First-principles data

O-vacancy defect near the interface of an amorphous HfO2 film on amorphous InGa3Zn2O8, a-HfO2 side, 5.8 Å from interface 1, site with 4 Hf nearest neighbors, Fermi level at the valence band maximum of a-InGa3Zn2O8, O2 molecule reference by r2SCAN meta-GGA (remark: one site in one model; not converged with the cell's size; a lower structure may be missing; not checked against measurements) => formation energy, charge state +2 -1.22 eV
wurtzite gallium nitride, Si at the N position, spin magnetic moments of 0 and 1 μB in charge states +5 and +4, respectively by r2SCAN meta-GGA (remark: it has rearranged away from the named sites; one charge is never the lowest (negative U); the same atoms are lower as another defect; an unsure charge correction; this method missed its lab check) => transition level (+5/+4) above Ev 0.10 eV, transition level (+5/+4) below Ec 2.26 eV
clean W(110), MoOF4 adsorbed on a full inhibitor layer of acetic acid (bound by AcOH → C2H3O2* + ½ H2; 7.4 per nm²), A = 1.48 nm², P = 10 Pa by transition-state theory on rev-vdW-DF2//r2SCAN+rVV10 (remark: not checked against measurements; each molecule is taken to wait as the bound ion; the adsorbed precursor is ionized, so this holds only at about one per cell; with estimated vibrations) => log10 of the equilibrium site occupancy (fraction of sites) by the intact molecule at 400 °C, neglecting reactions -3.6
shorted KNbO3-based FeCAP (P4mm phase, (001) orientation) with Ag(001) electrodes, 17 cation planes thick, ending in KO, fcc Ag strained to fit the film, abrupt single-domain model by RPBE on r2SCAN+rVV10 geometries (remark: the same calculation in HSE06 missed its lab check; sensitive to the k-mesh; carriers spilled into the film in r2SCAN+rVV10, so barriers and fields reflect a pinned band edge, not the interface) => electron injection barrier at the electrode from which the polarization points away 1.70 eV, Schottky barrier for electrons ΦBn (P toward the contact) 1.00 eV, hole Schottky barrier height with polarization pointing away from the interface -0.06 eV, φBp at the interface where P points from the film into the electrode 0.63 eV
gaseous Mo(CH3CH(CH3)O)Cl3 by ωB97M-V//ωB97X-D3(BJ) => ground-state spin multiplicity 3
gas-phase dissociation TaF5(NCMe) → TaF4(NCMe) + F, NCMe: acetonitrile by r2SCAN-D4//ωB97X-D3(BJ) (remark: not checked against measurements) => dissociation energy at 0 K 6.30 eV
coherent epitaxial Co layer on clean c-TaN(100) by r2SCAN+rVV10 => in-plane misfit strain with respect to bcc (100) of the same atomic volume (positive in tension) 12.3 %
the reaction 9 AlH3(N(CH3)3)(g) + 2 Co(CO)3(NO)(g) → Co2Al9(s) + 9 N(CH3)3(g) + 6 CO(g) + 23/2 H2(g) + N2(g) + 2 H2O(g) by ωB97M-V with measured sublimation enthalpies and rev-vdW-DF2's formation energy of the solid (remark: this method missed its lab check) => heat of reaction at 298 K (ΔH) -7.94 eV
Si-Si scission by HF2⁻(aq) (Si model cluster: Si(SiH3)2(OH)-SiH3), 4 additional explicit water molecules, 1 M etchant, associative mechanism by PBE0-D3(BJ)/SMD//B3LYP-D4 (remark: this method missed its lab check; no saddle was found, so a constrained structure stands in for it) => free energy of the Si–Si cleavage transition state TS2 at 25 °C relative to the reactants at infinite separation 76.5 kJ mol⁻¹
gallium zinc oxide (amorphous, 5 Ga per 1 Zn), O atom (bonded to 3 Ga; 2.19 Å from the defect) at interstitial H (charge -1; as a hydroxyl; nearest metals Ga at 2.3 Å, Zn at 2.8 Å, Ga at 3.0 Å, Ga at 3.1 Å and Ga at 3.1 Å) by r2SCAN meta-GGA (remark: such values missed their lab check; a learned potential made the glass; metals trap two of the electrons, and in HSE06 such forms are almost never as stable as charge +1) => C_Q(¹⁷O) 3.94 MHz, asymmetry parameter η of the electric field gradient tensor 0.59
gallium zinc oxide (amorphous, 1 Ga per 1 Zn), Zn atom (bonded to 4 O; 2.59 Å from the defect) at interstitial H (charge -1; as a hydroxyl; nearest metals Zn at 2.5 Å, Ga at 2.6 Å, Zn at 2.6 Å, Zn at 2.6 Å and Zn at 2.6 Å) by r2SCAN meta-GGA (remark: such values missed their lab check; a learned potential made the glass; it may ionize in a larger cell; metals trap two of the electrons, and in HSE06 such forms are almost never as stable as charge +1; includes a lasting rearrangement of the glass) => electric quadrupole interaction constant C_Q(⁶⁷Zn) -24.8 MHz, asymmetry parameter η of the electric field gradient tensor 0.38
rutile TiO2 with 2 Al for Ti and 1 Mo for Ti in 8 formula units, lowest arrangement found, stress-free, space group Imm2, the ideal rutile cell's axes a ≤ b, single domain at 0 K and fixed strain by DFT (PBEsol) (remark: the same calculation in r2SCAN+rVV10 missed its lab check; the cell is polar, so this may be a frozen ferroelectric's response; undoped rutile TiO2 comes out much too soft) => static relative permittivity εr (lowest principal value) 25.3, median eigenvalue of the static permittivity tensor εs 43.8, ε_static (largest eigenvalue) 51.4
the reaction Ti(CH3)2(Cp)* → Ti(CH3)2* + (Cp)* on Si-terminated C49-TiSi2(021) (axes a < c < b) by harmonic transition-state theory on optB88-vdW//rev-vdW-DF2 (remark: the same calculation in rev-vdW-DF2 missed its lab check on barriers; a bond is so stretched that an adsorbate may be little more than its pieces) => common logarithm of the rate constant of the back reaction in s⁻¹ per site, at 300 °C and unit coverages 4.4
β-Si3N4(0001) substrate with reactive-site densities of 6.0 NH2/nm² and 6.0 NH/nm², reaction N-H* + InMe3 → N-InMe2* + CH4 (first ligand exchange), 1.50 nm² surface cell by ωB97M-V//r2SCAN+rVV10 (remark: r2SCAN+rVV10 missed its lab check on barriers) => forward reaction barrier from the adsorbed state 1.54 eV, TS energy vs. separated reactants 0.47 eV, reverse reaction barrier relative to the adsorbed product state 1.46 eV
single gas-phase pair of neutral Ag and Cd atoms, lowest electronic state found, relative to the separated-atom limit by scalar-relativistic ωB97M-V (remark: not checked against measurements) => interaction energy ΔE_int at 0.8 Å 624.3 eV, interaction energy ΔE_int at 0.9 Å 391.9 eV, interaction energy ΔE_int at 1 Å 254.2 eV, interaction energy ΔE_int at 1.1 Å 166.5 eV, interaction energy ΔE_int at 1.2 Å 110.8 eV, interaction energy ΔE_int at 1.3 Å 73.55 eV
bare Ru(0001), tricarbonyl(1,3-cyclohexadiene)ruthenium adsorbed, 1.01 nm² cell by transition-state theory on rev-vdW-DF2//r2SCAN+rVV10 (remark: this method missed its lab check on desorption) => Arrhenius activation energy for molecular desorption (250 °C) 3.57 eV, log10 of the first-order rate constant for molecular desorption in s⁻¹ at 150 °C -21.7, log10 of the first-order rate constant for molecular desorption in s⁻¹ at 250 °C -13.5, log10 of the first-order rate constant for molecular desorption in s⁻¹ at 350 °C -8.0, log10 of the first-order rate constant for molecular desorption in s⁻¹ at 450 °C -4.1